At the r2SCAN+rVV10 level, MoInO₄F (C2/m, no. 12) (remark: doubtful: it relaxed to a cell whose proportions differ from the given one's by over 8%) shows a volume per atom of 15.9 Å^3/atom.